Simulation summary

Q: What does PBEsol + Boltzmann transport with a constant relaxation time give for 1T''-NbTe$_2$ (r²SCAN geometry, b < c < a setting) (remark: the same calculation in r2SCAN missed its lab check on Hall coefficients for a constant mean free path; without dispersion, so weakly bound layers or chains may lie too far apart; so anisotropic that a polycrystal's value can lie far from the mean)?
A: The ordinary weak-field Hall coefficient at 295 K (negative if electron-like) (averaged over directions) is 4.32 ×10⁻¹⁰ m³/C.

Task: estimate the r²SCAN + Boltzmann transport with a constant mean free path result for BaZn2Si2 [I4/mmm] (r2SCAN structure) (remark: this method missed its lab check; a component's sign depends on the scattering that is assumed).
Answer: ordinary weak-field Hall coefficient at 295 K (negative if electron-like) (field along a) 8.32 ×10⁻¹⁰ m³/C, ordinary weak-field Hall coefficient at 295 K (negative if electron-like) (field along c) 2.36 ×10⁻¹⁰ m³/C and ordinary weak-field Hall coefficient at 295 K (negative if electron-like) (averaged over directions) 6.33 ×10⁻¹⁰ m³/C

Task: estimate the PBEsol + Boltzmann transport with a constant relaxation time result for ReAl$_{12}$ [No. 204] (geometry optimized at the r²SCAN level) (remark: the same calculation in r2SCAN missed its lab check on Hall coefficients for a constant mean free path).
Answer: ordinary weak-field Hall coefficient at 295 K (negative if electron-like) 7.88 ×10⁻¹⁰ m³/C

Q: What does PBEsol + Boltzmann transport with electron-phonon scattering give for L12 ScPd3 [Pm-3m] (remark: the same calculation in r2SCAN missed its lab check on Hall coefficients for a constant mean free path)?
A: The ordinary weak-field Hall coefficient at 295 K (negative if electron-like) is 0.558 ×10⁻¹⁰ m³/C and the phonon-limited Hall mobility at 295 K is 4.9 cm²/(V s).

Q: What does LAK + Boltzmann transport with a constant mean free path give for Zr2CS MAX phase [P63/mmc] (r2SCAN structure) (remark: the same calculation in r2SCAN missed its lab check; so anisotropic that a polycrystal's value can lie far from the mean)?
A: The ordinary weak-field Hall coefficient at 295 K (negative if electron-like) (field along a) is -21.9 ×10⁻¹⁰ m³/C, the ordinary weak-field Hall coefficient at 295 K (negative if electron-like) (field along c) is -8.71 ×10⁻¹⁰ m³/C and the ordinary weak-field Hall coefficient at 295 K (negative if electron-like) (averaged over directions) is -17.5 ×10⁻¹⁰ m³/C.

Task: estimate the r²SCAN with spin–orbit coupling + Boltzmann transport with a constant relaxation time result for Lu3Pt4 [R-3] (r2SCAN structure) (remark: the same calculation in r2SCAN missed its lab check on Hall coefficients for a constant mean free path; the mean Hall coefficient's sign depends on the scattering that is assumed).
Answer: ordinary weak-field Hall coefficient at 295 K (negative if electron-like) (field along a) -1.36 ×10⁻¹⁰ m³/C, ordinary weak-field Hall coefficient at 295 K (negative if electron-like) (field along c) -5.13 ×10⁻¹⁰ m³/C and ordinary weak-field Hall coefficient at 295 K (negative if electron-like) (averaged over directions) -2.62 ×10⁻¹⁰ m³/C

Q: What does LAK + Boltzmann transport with a constant mean free path give for HfOsSi [P-62m] (r2SCAN structure) (remark: the same calculation in r2SCAN missed its lab check; a component's sign depends on the scattering that is assumed; so anisotropic that a polycrystal's value can lie far from the mean)?
A: The ordinary weak-field Hall coefficient at 295 K (negative if electron-like) (field along a) is -2.56 ×10⁻¹⁰ m³/C, the ordinary weak-field Hall coefficient at 295 K (negative if electron-like) (field along c) is -13.6 ×10⁻¹⁰ m³/C and the ordinary weak-field Hall coefficient at 295 K (negative if electron-like) (averaged over directions) is -6.24 ×10⁻¹⁰ m³/C.

Q: What does LAK + Boltzmann transport with a constant mean free path give for CaZnSn [No. 194] (geometry optimized at the r²SCAN level) (remark: the same calculation in r2SCAN missed its lab check; the mean Hall coefficient's sign depends on the scattering that is assumed; so anisotropic that a polycrystal's value can lie far from the mean)?
A: The ordinary weak-field Hall coefficient at 295 K (negative if electron-like) (field along a) is -73.2 ×10⁻¹⁰ m³/C, the ordinary weak-field Hall coefficient at 295 K (negative if electron-like) (field along c) is -15.3 ×10⁻¹⁰ m³/C and the ordinary weak-field Hall coefficient at 295 K (negative if electron-like) (averaged over directions) is -53.9 ×10⁻¹⁰ m³/C.